First-principles data

We ran r²SCAN+rVV10 on SiCl4 on clean Si0.5Ge0.5(100)-p(2×2) with buckled dimers (adsorbed as the whole molecule, 0.82 per square nanometre) (remark: one random arrangement of the alloy; at best metastable, as a reacted form is lower in r2SCAN+rVV10) and found that its deformation energy of the surface is 0.00 eV, its deformation energy of the adsorbate is 0.00 eV, its interaction energy of the deformed adsorbate and surface is -0.45 eV, its nonlocal dispersion term of the adsorption energy is -0.32 eV, its zero-point energy change on adsorption is 0.01 eV and its highest harmonic wavenumber of the adsorbate is 618 cm-1. When AlMe2Cl adsorbed on TiN(111), with a full layer of O in the places of the next N (adsorbed as the whole molecule, 1.08 per square nanometre) is calculated with r²SCAN+rVV10 (remark: partly dissociated, with a bond stretched by over 18%; an idealized termination; a bond of the surface opens), the deformation energy of the surface is 1.96 eV, the deformation energy of the adsorbate is 1.92 eV, the interaction energy of the deformed adsorbate and surface is -5.40 eV and the nonlocal dispersion term of the adsorption energy is -0.33 eV. We ran r²SCAN+rVV10 on aniline adsorbed on hydroxylated monoclinic HfO2(001), with 7.6 bridging OH per nm² (adsorbed as the whole molecule, 0.95 per square nanometre) and found that its deformation energy of the surface is 0.41 eV, its deformation energy of the adsorbate is 0.03 eV, its interaction energy of the deformed adsorbate and surface is -1.72 eV and its nonlocal dispersion term of the adsorption energy is -0.41 eV. We ran r²SCAN+rVV10 on HF precursor or gas species adsorbed on hydroxylated anatase TiO2(001), terminal OH site density 4.7/nm² (adsorbed as the whole molecule, 0.78 per square nanometre) (remark: the real surface's reconstruction is left out; at best metastable, as a reacted form is lower in r2SCAN+rVV10) and found that its deformation energy of the surface is 0.14 eV, its deformation energy of the adsorbate is 0.09 eV, its interaction energy of the deformed adsorbate and surface is -0.92 eV, its nonlocal dispersion term of the adsorption energy is -0.05 eV, its zero-point energy change on adsorption is 0.08 eV and its highest harmonic wavenumber of the adsorbate is 2880 cm-1. We ran r²SCAN+rVV10 on CH4 adsorbed on Ru(0001) precovered with 1 ML H in fcc hollows (adsorbed as the whole molecule, 0.99 per square nanometre) and found that its deformation energy of the surface is 0.00 eV, its deformation energy of the adsorbate is 0.00 eV, its interaction energy of the deformed adsorbate and surface is -0.15 eV, its nonlocal dispersion term of the adsorption energy is -0.11 eV, its zero-point energy change on adsorption is 0.02 eV and its highest harmonic wavenumber of the adsorbate is 3144 cm-1. We ran r²SCAN+rVV10 on acetylacetone (enol) adsorbed on amorphous Al2O3 with 7.2 F per nm² (adsorbed as the whole molecule, 0.90 per square nanometre) (remark: one small patch, and a learned potential made the glass; the surface is metastable, as it has a lower form) and found that its deformation energy of the surface is 1.22 eV, its deformation energy of the adsorbate is 1.07 eV, its interaction energy of the deformed adsorbate and surface is -4.25 eV and its nonlocal dispersion term of the adsorption energy is -0.38 eV. We ran r²SCAN+rVV10 on TiBr4 on α-cristobalite SiO2(101) with 4.9 single silanols per nm² (adsorbed as the whole molecule, 0.61 per square nanometre) and found that its deformation energy of the surface is 0.17 eV, its deformation energy of the adsorbate is 0.44 eV, its interaction energy of the deformed adsorbate and surface is -1.29 eV, its nonlocal dispersion term of the adsorption energy is -0.34 eV, its zero-point energy change on adsorption is 0.01 eV and its highest harmonic wavenumber of the adsorbate is 370 cm-1. We ran r²SCAN+rVV10 on Mo(CO)6 on the 2×1 Si(100) surface, each dimer half OH- and half H-terminated, with the OH ends all on one side of the row (adsorbed as the whole molecule, 0.85 per square nanometre) and found that its deformation energy of the surface is 0.08 eV, its deformation energy of the adsorbate is 0.02 eV, its interaction energy of the deformed adsorbate and surface is -0.57 eV and its nonlocal dispersion term of the adsorption energy is -0.40 eV. When ruthenium acetylacetonate, Ru(acac)3, on clean Mo(110) (adsorbed as the whole molecule, 0.65 per square nanometre) is calculated with r²SCAN+rVV10 (remark: partly dissociated, with a bond stretched by over 18%; at best metastable, as a reacted form is lower in r2SCAN+rVV10), the deformation energy of the surface is 0.78 eV, the deformation energy of the adsorbate is 8.29 eV, the interaction energy of the deformed adsorbate and surface is -15.69 eV and the nonlocal dispersion term of the adsorption energy is -1.88 eV. When (3-dimethylaminopropyl)dimethylindium adsorbed on hydroxylated wurtzite ZnO(10-10), with 3.0 terminal OH, 3.0 bridging OH and 3.0 H2O per nm² (adsorbed as the whole molecule, 0.75 per square nanometre) is calculated with r²SCAN+rVV10, the deformation energy of the surface is 0.06 eV, the deformation energy of the adsorbate is 0.09 eV, the interaction energy of the deformed adsorbate and surface is -1.00 eV and the nonlocal dispersion term of the adsorption energy is -0.49 eV. When EtSH adsorbed on bare MgO(100) (coverage 0.71 per nm², intact) is calculated with r²SCAN+rVV10, the deformation energy of the surface is 0.04 eV, the deformation energy of the adsorbate is 0.02 eV, the interaction energy of the deformed adsorbate and surface is -0.60 eV and the nonlocal dispersion term of the adsorption energy is -0.23 eV. When SiH2Cl2 adsorbed on the clean InP(110) surface (adsorbed as the whole molecule, 0.68 per square nanometre) is calculated with r²SCAN+rVV10 (remark: at best metastable, as a reacted form is lower in r2SCAN+rVV10), the deformation energy of the surface is 0.56 eV, the deformation energy of the adsorbate is 3.57 eV, the interaction energy of the deformed adsorbate and surface is -4.88 eV, the nonlocal dispersion term of the adsorption energy is -0.37 eV, the zero-point energy change on adsorption is 0.02 eV and the highest harmonic wavenumber of the adsorbate is 2270 cm-1. We ran r²SCAN+rVV10 on butanal adsorbed on bare Co(0001) (adsorbed as the whole molecule, 1.19 per square nanometre) and found that its deformation energy of the surface is 0.14 eV, its deformation energy of the adsorbate is 1.37 eV, its interaction energy of the deformed adsorbate and surface is -2.86 eV and its nonlocal dispersion term of the adsorption energy is -0.42 eV. We ran r²SCAN+rVV10 on SiH3(NMe2) adsorbed on β-Si3N4(0001) with 6.0 OH and 6.0 NH per nm² (coverage 0.67 per nm², intact) (remark: the surface is metastable, as it has a lower form) and found that its deformation energy of the surface is 0.22 eV, its deformation energy of the adsorbate is 0.04 eV, its interaction energy of the deformed adsorbate and surface is -0.94 eV and its nonlocal dispersion term of the adsorption energy is -0.25 eV. When CoCp2 adsorbed on bare AlN(10-10) (adsorbed as the whole molecule, 1.08 per square nanometre) is calculated with r²SCAN+rVV10 (remark: partly dissociated, with a bond stretched by over 18%; a dense layer's value rather than a lone molecule's; at best metastable, as a reacted form is lower in r2SCAN+rVV10), the deformation energy of the surface is 1.62 eV, the deformation energy of the adsorbate is 3.89 eV, the interaction energy of the deformed adsorbate and surface is -7.72 eV and the nonlocal dispersion term of the adsorption energy is -0.78 eV. When O2 on the unhydroxylated, clean rutile SnO2(110) slab (adsorbed as the whole molecule, 0.78 per square nanometre) is calculated with r²SCAN+rVV10, the deformation energy of the surface is 0.01 eV, the deformation energy of the adsorbate is 0.00 eV, the interaction energy of the deformed adsorbate and surface is -0.35 eV, the nonlocal dispersion term of the adsorption energy is -0.13 eV, the zero-point energy change on adsorption is 0.03 eV and the highest harmonic wavenumber of the adsorbate is 1570 cm-1. When AlCl3 adsorbate on a hydroxylated Y2O3(111) surface (bixbyite structure) with a bridging OH coverage of 3.1 per nm² (adsorbed as the whole molecule, 0.52 per square nanometre) is calculated with r²SCAN+rVV10, the deformation energy of the surface is 0.79 eV, the deformation energy of the adsorbate is 1.02 eV, the interaction energy of the deformed adsorbate and surface is -5.93 eV, the nonlocal dispersion term of the adsorption energy is -0.37 eV, the zero-point energy change on adsorption is 0.04 eV and the highest harmonic wavenumber of the adsorbate is 789 cm-1. We ran r²SCAN+rVV10 on NiCp2 adsorbed on bare Cu(111) (adsorbed as the whole molecule, 1.14 per square nanometre) and found that its deformation energy of the surface is 0.02 eV, its deformation energy of the adsorbate is 0.02 eV, its interaction energy of the deformed adsorbate and surface is -1.01 eV and its nonlocal dispersion term of the adsorption energy is -0.56 eV. We ran r²SCAN+rVV10 on CHF3 on unpassivated, bare W(110) (adsorbed as the whole molecule, 0.88 per square nanometre) and found that its deformation energy of the surface is 0.01 eV, its deformation energy of the adsorbate is 0.01 eV, its interaction energy of the deformed adsorbate and surface is -0.28 eV, its nonlocal dispersion term of the adsorption energy is -0.20 eV, its zero-point energy change on adsorption is 0.01 eV and its highest harmonic wavenumber of the adsorbate is 3094 cm-1.